We ran rev-vdW-DF2 on the reaction Cu(acac)2* + H* → Cu(acac)* + Hacac* on Al-terminated θ-CuAl2(001) (Hacac: acetylacetone (enol), acac: acetylacetonate) and found that its zero-point correction to the forward barrier is -0.09 eV.

When near-interface V_N, SiO<sub>2</sub> on the polar faces of GaN (0.7 Å into the GaN from interface 2, the N face, (000-1), of GaN against SiO2, total charge +2, reaction: H in the N vacancy → the vacancy + H on a nearby anion) is calculated with DFT-r2SCAN (remark: one path at one site in one model; may include a change elsewhere in the stack; only H's modes are counted; not checked against measurements), the zero-point correction to the forward barrier (with hydrogen) is -0.059 eV, the zero-point correction to the forward barrier (with deuterium) is -0.042 eV, the zero-point correction to the reverse barrier (with hydrogen) is -0.161 eV, the zero-point correction to the reverse barrier (with deuterium) is -0.114 eV, the zero-point correction to the reaction energy (with hydrogen) is 0.102 eV and the zero-point correction to the reaction energy (with deuterium) is 0.072 eV.

We ran DFT-r2SCAN on Si_3≡Si• near SiO<sub>2</sub> on Si<sub>0.75</sub>Ge<sub>0.25</sub>(001) strained to the Si lattice (0.8 Å into the Si0.75Ge0.25 from interface 2, total charge -1, reaction: Si-H → bare Si + H in a nearby bond) (remark: one path at one site in one model; the products have a lower arrangement; only H's modes are counted, with one too many at the saddle; the same calculation in HSE06 missed its lab check) and found that its zero-point correction to the forward barrier (with hydrogen) is -0.020 eV, its zero-point correction to the forward barrier (with deuterium) is -0.014 eV, its zero-point correction to the reverse barrier (with hydrogen) is 0.015 eV, its zero-point correction to the reverse barrier (with deuterium) is 0.011 eV, its zero-point correction to the reaction energy (with hydrogen) is -0.035 eV and its zero-point correction to the reaction energy (with deuterium) is -0.024 eV.

When an O dangling bond (backed by one Al and one H) near the interface of amorphous Al2O3 on monolayer WSe2 (0.9 Å into the amorphous Al2O3 from interface 2, total charge 0, reaction: O-H → bare O + H on a nearby anion) is calculated with r²SCAN+rVV10 (remark: one path at one site in one model; only H's modes are counted; not checked against measurements), the zero-point correction to the forward barrier (with hydrogen) is -0.125 eV, the zero-point correction to the forward barrier (with deuterium) is -0.088 eV, the zero-point correction to the reverse barrier (with hydrogen) is -0.124 eV, the zero-point correction to the reverse barrier (with deuterium) is -0.087 eV, the zero-point correction to the reaction energy (with hydrogen) is -0.001 eV and the zero-point correction to the reaction energy (with deuterium) is -0.001 eV.

When an O vacancy near the interface of SiO2 on the polar faces of 4H-SiC (1.2 Å into the amorphous SiO2 from interface 2, the C face, (000-1), of 4H-SiC against SiO2, total charge 0, reaction: among the atoms of Si-Si + H2, a step that breaks H-H and forms Si-H and Si-H) is calculated with DFT-r2SCAN (remark: one path at one site in one model; a more direct path may be much lower; only H's modes are counted; not checked against measurements), the zero-point correction to the forward barrier (with hydrogen) is 0.067 eV, the zero-point correction to the forward barrier (with deuterium) is 0.048 eV, the zero-point correction to the reverse barrier (with hydrogen) is -0.099 eV, the zero-point correction to the reverse barrier (with deuterium) is -0.070 eV, the zero-point correction to the reaction energy (with hydrogen) is 0.166 eV and the zero-point correction to the reaction energy (with deuterium) is 0.117 eV.

We ran DFT-r2SCAN on near-interface Si dangling bond (back bonds: 2 N, 1 O) in Si<sub>4</sub>O<sub>5</sub>N<sub>2</sub> on Si(001) (1.9 Å into the amorphous Si4O5N2 from interface 1, total charge 0, reaction: Si-H + H2S → Si-SH + H2) (remark: one path at one site in one model; an end point may not be fully relaxed; the products have a lower arrangement; only H's modes are counted; not checked against measurements) and found that its zero-point correction to the forward barrier (with hydrogen) is -0.091 eV, its zero-point correction to the forward barrier (with deuterium) is -0.065 eV, its zero-point correction to the reverse barrier (with hydrogen) is 0.028 eV, its zero-point correction to the reverse barrier (with deuterium) is 0.019 eV, its zero-point correction to the reaction energy (with hydrogen) is -0.119 eV and its zero-point correction to the reaction energy (with deuterium) is -0.084 eV.

When an unsaturated Ga bond with As_2O back-bonds near the interface of Al<sub>2</sub>O<sub>3</sub> on cation-terminated In<sub>0.5</sub>Ga<sub>0.5</sub>As(001) (0.5 Å into the In0.5Ga0.5As from interface 1, the upper cation-terminated (001) face of In0.5Ga0.5As against Al2O3, total charge 0, reaction: Ga-H + H2O → Ga-OH + H2) is calculated with DFT-r2SCAN (remark: one path at one site in one model; the products have a lower arrangement; only H's modes are counted, with one too many at the saddle; not checked against measurements), the zero-point correction to the forward barrier (with hydrogen) is -0.099 eV, the zero-point correction to the forward barrier (with deuterium) is -0.070 eV, the zero-point correction to the reverse barrier (with hydrogen) is 0.040 eV, the zero-point correction to the reverse barrier (with deuterium) is 0.028 eV, the zero-point correction to the reaction energy (with hydrogen) is -0.139 eV and the zero-point correction to the reaction energy (with deuterium) is -0.098 eV.

We ran DFT-r2SCAN on regular Si–O bond, near-interface, SiO<sub>2</sub> on Al<sub>0.25</sub>Ga<sub>0.75</sub>N polar faces (1.4 Å into the amorphous SiO2 from interface 2, the N face, (000-1), of Al0.25Ga0.75N against SiO2, total charge 0, reaction: Si-O + H2 → Si-H + H-O) (remark: one path at one site in one model; the bonds that change differ from those named; the reactants have a lower arrangement; the products have a lower arrangement; only H's modes are counted; not checked against measurements) and found that its zero-point correction to the forward barrier (with hydrogen) is 0.103 eV, its zero-point correction to the forward barrier (with deuterium) is 0.073 eV, its zero-point correction to the reverse barrier (with hydrogen) is -0.108 eV, its zero-point correction to the reverse barrier (with deuterium) is -0.076 eV, its zero-point correction to the reaction energy (with hydrogen) is 0.211 eV and its zero-point correction to the reaction energy (with deuterium) is 0.149 eV.